1. Ti_Si in the TiN(001)/a-SiO<sub>2</sub>/TiN(001) stack with 1.7 excess O per nm², 2.1 Å from the electrode's outer plane at interface 1, at a site bonded to 1 N + 3 O, 8.6×10¹³ per cm²: PBEsol (remark: one site in one model; only its sign was checked against measurements) electron injection barrier shift (positive = EWF increase) 0.22 eV
2. AlH3(N(CH3)3) adsorbed on Al-terminated Al3Ta(110) precovered with 3.6 N(CH3)2 per nm², 1.4 nm² cell: RPBE//rev-vdW-DF2 (remark: the same calculation in rev-vdW-DF2 missed its lab check on clean surfaces; an adsorbed state may be short-lived; it binds differently on the clean surface) adsorption energy penalty vs. the clean surface (positive = weaker binding) 1.09 eV
3. wurtzite GaN with 16.7% Lu on the cation sublattice, (0001) film at +1% biaxial strain, one quasi-random Ga40Lu8N48 cell: PBEsol (remark: not checked against measurements) static dielectric constant perpendicular to c at fixed strain 10.91, ε<sub>33</sub>^S (static) 12.75
4. 4H-SiC (space group P63mc), B on C's site next to interstitial O, 4H polytype, charge -1, on the C site with 4 Si at 1.89 Å: r2SCAN mean QTAIM charge q(Si) of 2 atoms 2.0 Å from the centre of the defect 2.57 e, Bader charge on a single Si atom at 2.1 Å from the defect centre 2.83 e, Bader charge on a single Si atom at 2.4 Å from the defect centre 2.56 e, Bader charge on a single Si atom at 2.5 Å from the defect centre 2.72 e, mean QTAIM charge q(C) of 2 atoms 2.8 Å from the centre of the defect -2.70 e, Bader charge on a single C atom at 3.0 Å from the defect centre -2.71 e
5. α-cristobalite SiO<sub>2</sub>(101) surface with 4.9 single silanol groups per nm², band of the O-C stretch of CH3 bonded to O (mixed with the skeletal bend at Si bonded to C and three O; 2 modes per cell) at the reacting site after the step O-H* + SiPh(OMe)3 → O-SiPh(OMe)2* + MeOH, 1.6 nm² cell: r2SCAN+rVV10 (remark: such values missed their lab check in r2SCAN+rVV10; the product may have lower forms) lower end of the band's harmonic frequency range 1079 1/cm, harmonic wave number of the uppermost mode in the band 1103 1/cm, harmonic vibrational frequency for an electric field normal to the surface 1103 1/cm, harmonic IR band position for light polarized parallel to the surface 1086 1/cm
6. amorphous mixed oxide of indium, gallium and zinc in the atomic proportions 3:1:1, O atom (neighbours Ga at 1.85 Å (which has 4 O), In at 2.10 Å (5 O), In at 2.19 Å (6 O)), defect-free, quenched sample 2: HSE06 ΔSCF on r2SCAN geometries (remark: not checked against measurements; a learned potential made the glass) O 1s chemical shift in binding energy, referenced to the average of all O sites in the defect-free film 0.33 eV
7. aqueous-phase reaction of HF with SiH<sub>2</sub>(NH<sub>2</sub>)–NHSiH<sub>3</sub> (hydrogen-rich nitride or polysilazane cluster model) that breaks the Si–N bond, 3 further explicit waters, etchant at 1 mol/L, associative path: ωB97M-V/C-PCM//B3LYP-D4 (remark: this method missed its lab check; in ωB97M-V/SMD it lies below a neighboring minimum, so is no barrier from that side) relative Gibbs energy of TS3 (Si-N scission, 25 °C, separated reactants = 0) -39.1 kJ mol⁻¹
8. gaseous CF3OCF=CF2⁻, doublet, anion of: perfluoro(methyl vinyl ether): ωB97X-D3(BJ) most positive spin population of an individual fluorine atom from Hirshfeld analysis 0.07, minimum C atomic spin population (Hirshfeld) 0.01, most positive spin population of an individual carbon atom from Hirshfeld analysis 0.49, Hirshfeld spin population on the O atom 0.03
9. isolated neutral As–Tc diatomic system, lowest electronic state found, relative to the separate atoms: scalar-relativistic LDA (remark: not checked against measurements) interatomic potential at 2.2 Å -4.365 eV
10. CH<sub>2</sub>NCH(ads) on IrSi(011) (b < a < c setting) with outermost Si layer: rev-vdW-DF2 q<sub>ads</sub> (Bader) -0.69 e, ΔΦ (after minus before adsorption) at one adsorbate per 1.57 nm² 0.03 eV, harmonic ν<sub>max</sub> of the adsorbate 2969 1/cm
11. orthorhombic Pca2₁ ZrO<sub>2</sub>, (111) film at +2% biaxial strain, uniform polarization reversal with oxygen crossing the cation planes, through Pbcm: LDA (remark: the same calculation in r2SCAN+rVV10 missed its lab check; real films switch at far lower fields) E<sub>c</sub> (intrinsic, max. path slope, forward) 15.6 MV/cm, intrinsic coercive field from max. dE/dP along the path, backward switching 15.6 MV/cm
12. adsorbed Al cluster of size n = 6 on Si(111) whose top Si atoms each carry one H, unreacted with the surface: r2SCAN+rVV10 (remark: this method missed its lab check; a lower flat form between the capping groups may have been missed; a larger cell may hold a lower, longer shape; rests on an intact structure that is metastable against reacting with the surface; the flat form may be barely stable, or a saddle; the heaped form may be barely stable, or a saddle) energy of the heaped or upright form less the flat-lying form -1.08 eV
13. TiC/Al<sub>0.67</sub>Sc<sub>0.33</sub>N/TiC stack in short circuit ((0001)-oriented wurtzite film, Ti-terminated (111) electrodes), 8 cation planes thick, ordered alloy with zigzag chains of the rarer cation, rock-salt TiC strained to fit the film, abrupt single-domain model: PBEsol with a finer k-mesh on r2SCAN+rVV10 geometries (remark: the same calculation in HSE06 missed its lab check; the electrode is strained by up to 7.1%; a band edge is near the Fermi level in r2SCAN+rVV10, so carriers may spill into the film) electron SBH at the interface on the tail side of the polarization vector 0.48 eV, electron Schottky barrier height with polarization pointing toward the interface 0.09 eV, Schottky barrier for holes Φ<sub>Bp</sub> (P away from the contact) 2.24 eV, hole Schottky barrier height with polarization pointing toward the interface 2.63 eV
14. 6-cation-layer free-standing (0001) slab of hexagonal wurtzite AlN (P63mc), 2×2 cell, with 2 × (Cl⁻ added on the positive face and H⁺ added on the negative face) per 33 Å² cell: r2SCAN+rVV10 (remark: not checked against measurements; rough; far above the gap, so probably not the lowest triplet) triplet energy relative to the singlet 4.3 eV
15. SiHCl<sub>3</sub>* → SiHCl<sub>2</sub>* + Cl* on the Si-terminated NbSi<sub>2</sub>(10-12) surface: RPBE//rev-vdW-DF2 (remark: the path may rise further; only an estimate, as no saddle converged; the reactant is unbound in this method, so this means little) activation barrier relative to the adsorbed reactant 0.27 eV
16. WSi<sub>2</sub> (space group #139), sodium-on-tungsten substitution (Na<sub>W</sub>): r2SCAN QTAIM atomic charge q(Na) 0.75 e, μ(Na) 0.0 μB, defect relaxation volume 6.7 Å^3, nearest Na–Si separation 2.66 Å, nearest Na–W separation 3.20 Å
17. Hf<sub>0.5</sub>Zr<sub>0.5</sub>O<sub>2</sub> in the polar orthorhombic Pca2_1 structure with V replacing 12.5% of the cations and 3.12% of the cation sites left empty for charge compensation, stress-free, one quasi-random Zr14Hf13V4O64 cell: r2SCAN+rVV10 (remark: linear only in small fields) average clamped static dielectric constant 34.9, ε<sub>11</sub>^S (static, a = long axis) 26.2, static relative permittivity ε<sub>r</sub> along the b axis at constant strain 31.0, static relative permittivity ε<sub>r</sub> along the polar c-axis at constant strain 47.4
18. IrLaSi (space group #198), r2SCAN structure: LAK + Boltzmann transport with a constant mean free path (remark: the same calculation in r2SCAN missed its lab check) Hall carrier density at 295 K from the absolute value of the average Hall coefficient 0.712 ×10²² cm⁻³, Hall mobility μ<sub>H</sub> at 295 K per nanometer of mean free path 2.58 cm²/Vs
19. the gas-phase dissociative electron attachment e⁻ + TaCl4(OtBu) → TaCl4⁻ + OtBu: r2SCAN-D4//ωB97X-D3(BJ) (remark: not checked against measurements; a ground state's spin is unsure) E<sub>th</sub> (thermochemical, 0 K) 2.53 eV
20. monoclinic (P21/c) Hf0.5Zr0.5O2 with Te on 3.12% of the cation sites, stress-free, one quasi-random Zr16Hf15TeO64 cell: PBEsol (remark: not checked against measurements) E − E_Pca2_1 -57.1 meV per formula unit
21. clean tungsten (110) surface, full inhibitor layer of iodoethane (bound by EtI → C2H4* + I* + ½ H2), 1.48 nm² cell, 2.7 molecules per nm²: r2SCAN+rVV10 (remark: the first product reacted further) largest opening diameter after removal of the most weakly bound molecule 4.5 Å, fractional coverage based on van der Waals radii 0.81, widest opening diameter 1.7 Å, mean top-atom height of the adsorbed molecules above the surface 2.7 Å
22. gaseous BMe2I, name: iododimethylborane: CCSD(T)//ωB97X-D3(BJ) (remark: not checked against measurements; the ion is at best metastable) adiabatic EA 0.07 eV, anion vertical detachment energy 0.91 eV
23. amorphous ternary oxide containing indium and zinc in a mole ratio of 2 to 1, O atom (neighbours In at 2.16 Å (which has 4 O), In at 2.23 Å (6 O), In at 2.32 Å (6 O), In at 2.34 Å (6 O); 4.51 Å from the defect) at an O vacancy holding one H (charge 0; as H on metal; the missing O was bonded to 4 In; nearest metals In at 2.0 Å, In at 2.2 Å, In at 2.2 Å, In at 2.7 Å and Zn at 3.6 Å): HSE06 on r2SCAN geometries (remark: not checked against measurements; a learned potential made the glass; it may ionize in a larger cell; this form is never the stable one in HSE06) ¹⁷O Fermi contact term -63.0 MHz, ¹⁷O HFC tensor principal value of least magnitude -48.7 MHz, ¹⁷O HFC tensor principal value of intermediate magnitude -49.1 MHz, principal ¹⁷O HFCC (largest in magnitude) -91.0 MHz
24. adsorbed layer of chlorine atoms on ScSi(010) (Sc/Si-terminated, unit cell with c < a < b), 1.16 nm² cell: harmonic free energies on RPBE//rev-vdW-DF2 (remark: not checked against measurements; rough, and ignores reactions) equilibrium surface coverage at 400 °C under 10 Pa of Cl<sub>2</sub> 6.9 per nm²
25. a-Al<sub>2</sub>O<sub>3</sub> slab with 7.2 surface OH per nm², reaction SiPh(OMe)3 → SiPh(OMe)2* + OMe* (SiPh(OMe)3 = trimethoxy(phenyl)silane), 2.22 nm² cell: HSE06-D3(BJ)//r2SCAN+rVV10 (remark: not checked against measurements; a product has no bond to the surface, and might desorb; one patch of a glass that a learned potential made; the slab has a lower form) ΔE, separated reactants → adsorbed products -1.23 eV
26. near-interface N dangling bond with three Ga back bonds for SiO<sub>2</sub> on polar-oriented Al<sub>0.25</sub>Ga<sub>0.75</sub>N, 0.9 Å into the Al0.25Ga0.75N from interface 2, the N face, (000-1), of Al0.25Ga0.75N against SiO2, total charge 0, reaction: N• + H2 → N-H + H: HISS + transition-state theory with a kT/h prefactor (remark: one path at one site in one model; a route with other bond changes is lower; a higher saddle may be missing; not checked against measurements) common logarithm of the forward rate coefficient in s⁻¹, with zero-point correction, at 125 °C -1.2, common logarithm of the forward rate coefficient in s⁻¹, with zero-point correction, at 400 °C 4.8, log10 of the backward rate constant in s⁻¹, including ZPE correction, at 125 °C -6.6, log10 of the backward rate constant in s⁻¹, including ZPE correction, at 400 °C 1.6
27. (0001)-oriented wurtzite Al<sub>0.67</sub>Sc<sub>0.33</sub>N between shorted (111)-oriented aluminum electrodes, 8 cation planes thick, ordered alloy with zigzag chains of the rarer cation, fcc Al strained to fit the film, abrupt single-domain model, with 1/3 O added for each outermost cation at its top interface, polarized toward the top interface, at the interface that the polarization points away from: r2SCAN+rVV10 (remark: not checked against measurements; an electrode reconstructed) areal density of N(film)–Al(electrode) contacts 10.9 per nm², shortest N(film)–Al(electrode) distance 1.92 Å, ⟨d⟩ of N(film)–Al(electrode) contacts 1.95 Å, areal density of Sc(film)–Al(electrode) contacts 14.5 per nm², shortest Sc(film)–Al(electrode) distance 2.96 Å, ⟨d⟩ of Sc(film)–Al(electrode) contacts 3.23 Å
28. W<sub>5</sub>Si<sub>3</sub> (space group #140), jump of one host W atom into a neighboring W vacancy, 2.73 Å jump with fractional vector -0.2, 0.2, 0, from the 16k W site to an equivalent one: RPBE (remark: not checked against measurements) migration energy E<sub>m</sub> 2.82 eV
29. amorphous mixed oxide of indium, gallium and zinc in the atomic proportions 2:1:2, defect-free: HSE06 on r2SCAN geometries (remark: such values missed their lab check; a learned potential made the glass) mean size of the quadrupole coupling C_Q of ⁶⁷Zn (highest of 4 quenched samples) 24.6 MHz, scatter (1σ) of the mean size of the quadrupole coupling C_Q of ⁶⁷Zn (over 4 quenched samples) 1.9 MHz, mean size of the quadrupole coupling C_Q of ⁷¹Ga (mean over 4 quenched samples) 16.8 MHz, mean size of the quadrupole coupling C_Q of ⁷¹Ga (lowest of 4 quenched samples) 16.1 MHz, mean size of the quadrupole coupling C_Q of ⁷¹Ga (highest of 4 quenched samples) 17.9 MHz, scatter (1σ) of the mean size of the quadrupole coupling C_Q of ⁷¹Ga (over 4 quenched samples) 0.8 MHz
30. an interstitial O2 molecule in amorphous In-Ga-Zn oxide (In:Ga:Zn = 2:1:1), at a site beside a void where it rests at charge 0 as a triplet O2 molecule, with O bonded to no metal, and O bonded to Zn at 2.49 Å, Fermi level at the conduction band minimum, against O2 gas: r2SCAN (remark: a learned potential made the glass; not checked against measurements, and a related check on crystals missed; without dispersion; one site in one model) formation energy in charge state 0 0.79 eV
31. pristine (001) facet of monoclinic-phase HfO<sub>2</sub>, ordered monolayer of the phosphonic acid C2H7O3P (R-PO(OH)2 → RPO3H* + H*, R = ethyl, H* on a surface anion): rev-vdW-DF2 (remark: this kind of calculation missed its lab check; at one density or more, protons moved, so the layer isn't quite the equation's product; at one density or more, includes a rearrangement of the surface) surface density that minimises the energy per molecule, of the two values 2.53 and 3.79 2.53 molecules/nm²
32. dissociation of IrI(CO)<sub>2</sub>⁺ into IrI(CO) and CO⁺ in the gas phase: ωB97M-V//ωB97X-D3(BJ) (remark: not checked against measurements; includes a large, rough spin-orbit shift; a ground state's spin is unsure) 0 K dissociation energy 7.53 eV